First-principles data

Formula, Space group, System, Theory, Remark, Result
cubic V6WSi, No. 200, -, hybrid DFT (HSE06), -, B0 220 GPa
triclinic La4Ni3PtO10, No. 2, under biaxial strain of -1% in the (001) plane, HSEsol, -, computed energy band gap 2.74 eV
tetragonal TaMnPd6, No. 123, under 10 GPa, r²SCAN+SOC, -, DOS near EF (about ±0.2 eV) 0.292 states/eV per atom; largest atomic spin magnetic moment 4.144 Bohr magnetons; largest single-atom μ_orb (magnitude) 0.011 Bohr magnetons
trigonal In3Ga3N5As, No. 156, -, SevenNet-0 (machine-learned potential), without LO-TO splitting, highest phonon wavenumber at q = 0 (without LO–TO splitting) 546 cm-1
In3Al2P3As2, R3m, -2.4% biaxial strain in the (0001) plane, hybrid DFT (HSE06), -, computed min. direct gap 1.484 eV
monoclinic K4CuAgSbBi, No. 8, "ε_[001] = +0.5%, uniaxial", evGW@r²SCAN, -, computed min. direct gap 2.215 eV
rhombohedral WCo3Si4, No. 146, -, DFT (PBEsol), -, DOS near EF (about ±0.2 eV) 0.743 states/eV per atom
monoclinic Ca4FeNi2C5, No. 12, under biaxial strain of +1.5% in the (001) plane, DFT (PBEsol), not the ground state, volume 15.5 Å^3/atom